DFT results

At the r2SCAN+rVV10 level, the reaction O-H* + SiH3(NsBu2) → O-SiH2(NsBu2)* + H2 (first ligand exchange; NsBu2 = di-sec-butylamido) on hydroxylated α-cristobalite SiO2(101) (single silanols, 4.9 OH/nm²) (calculated in a cell of 1.63 square nanometers) shows an ε_HOMO of the product slab relative to the vacuum level after removal of any volatile product of -5.83 eV, a lowest unoccupied orbital energy of the slab on the vacuum scale after the step, once any gaseous product has left of -1.04 eV and a reaction-induced change in the cell's outward surface dipole, with any gaseous byproduct removed, relative to the surface before the step of 0.50 e Å.
At the r2SCAN+rVV10 level, the etch step (*N)2SiF2 + ClF3(g) → (*N)SiF3 + *N(ClF2) (ClF3 breaking the Si-N back bond; once the site has reacted with 1 HF) on amorphous Si3N4 with 4.3 × 10¹⁴ F/cm² and 4.3 × 10¹⁴ NH/cm² (1.16 nm² slab cell, reaction at the Si with starting bonds of 1.58 and 1.58 Å to F and 1.72 and 1.74 Å to N, of which the 1.72 Å one is cleaved) (remark: one patch of a glass that a learned potential made; one site of one small amorphous model; the surface is metastable, as it has a lower form) shows a vacuum-aligned HOMO level of the starting slab of -6.28 eV, a lowest unoccupied level of the slab relative to the vacuum level before reaction of -2.10 eV, a Δμ⊥ per cell (initial surface → TS, outward positive) of -1.06 e Å and a partial atomic charge (Hirshfeld) of the reacting N in the transition structure of -0.32 e.